| formula | functional | shortest bond from adsorbate Cl to surface W [Å] | longest Cl-Si bond length within the adsorbate [Å] |
|---|---|---|---|
| SiCl₄ adsorbate on W(110) | rev-vdW-DF2 | 2.76 | 2.07 |